* amorphous indium gallium zinc oxide with an atomic ratio of In:Ga:Zn = 3:1:1, In atom (neighbours O at 2.11, 2.13, 2.16 and 2.18 Å; H at 1.96 Å; nearest metal Ga at 3.40 Å; 1.96 Å from the defect) at an O vacancy holding one H (charge 0; as H on metal; the missing O was bonded to 3 In; nearest metals In at 2.0 Å, In at 2.1 Å, In at 2.1 Å, Ga at 3.5 Å and In at 3.8 Å): HSE06 on r²SCAN geometries (remark: not checked against measurements; a learned potential made the glass; it may ionize in a larger cell; this method's Ga and In couplings were 30 to 70% too small in two measured radicals; the isotropic part lacks core polarization; this form is never the stable one in HSE06) A_iso(¹¹⁵In) 131 MHz, smallest-magnitude eigenvalue of the In-115 hyperfine matrix 117 MHz, principal value of A(¹¹⁵In) with the second-largest magnitude 118 MHz, strongest principal hyperfine coupling to the indium-115 nucleus 158 MHz